Compound	Space group	Case	Functional	Remark	Result
SrEu	Cmmm, orthorhombic	under +3% shear between [010] and [001]	DFT (PBEsol)	-	magnetic moment 0.0 Bohr magnetons per atom
CaZn3O4	Amm2, orthorhombic	(010)-plane biaxial strain: +2%	DFT (PBEsol)	-	harmonic average of the effective mass of holes over crystal directions 0.664 m₀; E(ε) − E(0) 5.796 meV atom⁻¹; mean in-plane stress σ_∥ (positive = tensile) 3.498 GPa
Zn2SeTe	R-3m	-	DFT (PBE)	-	average DOS within approximately ±0.2 eV of the Fermi level 0.324 states/eV per atom; average Fermi velocity 5.873 10⁵ m/s
ordered KTa0.5Nb0.5O3	P4/mmm, tetragonal	(110)-plane biaxial strain: +0.5%	PET-MAD-S 1.6 (machine-learned potential)	-	E(ε) − E(0) 0.681 meV atom⁻¹; mean in-plane stress σ_∥ (positive = tensile) 1.699 GPa
SrRuO3	Cmcm, orthorhombic	-	rSCAN	doubtful: the k-mesh, or the interpolation on it, may be too coarse	DOS at E_F 0.381 states/eV per atom
InGa2SbAs2	P3m1	-	HSE03	-	calculated energy gap 0.0 eV
ordered Ta0.5Nb0.5Al2	P2, monoclinic	-	SCAN	doubtful: it includes the strain energy of another functional's geometry	ΔH_f -0.2 eV per atom
AuAg2Bi2	Cmce, orthorhombic	(100)-plane biaxial strain: -1.2%	r2SCAN meta-GGA	-	volume per atom 23 A^3/atom
galaxite (MnAl2O4)	-	-	r2SCAN meta-GGA	not the ground state	volume per atom 10 A^3/atom
NbVO5	Cm, monoclinic	12 GPa	DFT (PBEsol)	-	volume per atom 12 A^3/atom
β-CdP2	-	-	PBEsol+D3	doubtful: it includes the strain energy of another functional's geometry	ΔH_f -0.1 eV per atom
PdAu4Cu3Sn4	C2/m, monoclinic	1.5 GPa	r2SCAN meta-GGA	-	lattice parameter along the a axis 5.774 angstrom; length of lattice vector b 12.99 angstrom; c lattice constant 5.788 angstrom; crystallographic density D_x 11.95 g/cc; mean NN distance 2.691 angstrom; minimum first-shell distance around Au 2.647 angstrom
NbTa2C3	P-3m1, trigonal	-	WC+SOC	-	average DOS within approximately ±0.4 eV of the Fermi level 0.338 states/eV per atom
CoCuAl5	Cm, monoclinic	-	r2SCAN meta-GGA	-	average DOS within approximately ±0.2 eV of the Fermi level 0.321 states/eV per atom
NbReS4	P-6m2, hexagonal	-	DFT-LDA	doubtful: it includes the strain energy of another functional's geometry	ΔH_f -0.9 eV per atom
InSb-I	-	biaxially strained by +3% in the (001) plane, cell otherwise fixed	r2SCAN meta-GGA	-	mean NN distance 2.897 angstrom; minimum first-shell distance around Sb 2.897 angstrom; maximum first-shell Sb–neighbour separation r_max 2.897 angstrom